DFT results

formula; symmetry; theory; density of states within about 0.4 eV of the Fermi energy [states/eV per atom]
NbHf₄CN₄; R3m; LDA; 0.320